Q: What does r²SCAN+rVV10 give for a CoNi₂Al₂(001) slab in I4/mmm, #139 (14.4 Å thick layer)?
A: The work function Φ is 4.85 eV.

Task: estimate the AM05 result for a neutral missing Zr atom (13-fold site) in Zr₄Co₇Ge₃Si₃ in R3m, #160 (34 atoms per supercell) (remark: doubtful: the average over energy may be far from the value at the Fermi level itself, and can even change the other way).
Answer: density of states within about 0.4 eV of the Fermi energy 0.559 states/eV per atom

Task: estimate the PBEsol result for a neutral Ta-on-Si antisite (site 2 of 2) in LaSi2TaO8 in I-4 (24-atom cell).
Answer: net spin magnetic moment per cell 1 Bohr magnetons and max. atomic spin moment m_s 0.183 Bohr magnetons

Task: estimate the HSE06 result for a Ga substitutional on B in In₃BN₄ in P6₃mc, #186 (25% Ga doping).
Answer: theoretical largest E_g near the Fermi energy 1.102 eV and theoretical electronic gap between occupied and empty levels 1.102 eV

Q: What does HSE06 give for a Ta₂NbWC₄(110) slab in P4mm, #99 (11.1 Å thick layer) (remark: doubtful: it includes the strain energy of another functional's geometry)?
A: The γ_surf is 1.53 J/m2.

Task: estimate the r²SCAN+rVV10 result for a δ-Pd₂Al₃(10-10) slab (18.2 Å thick layer).
Answer: work function Φ 4.61 eV

Q: What does PBEsol give for SrPdSi in P2₁3, #198?
A: The volume is 22.6 Å^3/atom.

Q: What does HSE12 give for ordered ZnGeP₁.₅As₀.₅ in C2, #5?
A: The theoretical E_gap is 2.01 eV.

Q: What does HSE03 give for SrRhO₆At in P312, #149?
A: The theoretical minimum direct energy gap is 1.942 eV.

Task: estimate the PBEsol result for the (001) surface of scheelite LuNbO4 in I41/a (5.4 Å film).
Answer: CBM depth below vacuum 3.18 eV

Q: What does HSE12 give for a CaAu₄Cd₂(100) slab in I4/mmm, #139 (10.6 Å thick layer)?
A: The theoretical E_gap is 0.00 eV.

Q: What does MS2 give for Ba₂MgS₂Br₂ in Fmmm, #69?
A: The theoretical E_gap is 2.89 eV.